First-principles data

TASK gives O vacancy near the amorphous ZrO2/amorphous Al2O3 interface (site in the amorphous ZrO2 film, 5.4 Å off interface 1, CN = 3 (Zr)) (remark: one site in one model; the glass itself may hold the carrier; a lower structure may be missing; the same calculation in HSE06 missed its lab check) a (+2/0) charge transition level above the VBM of amorphous ZrO2 of 3.68 eV.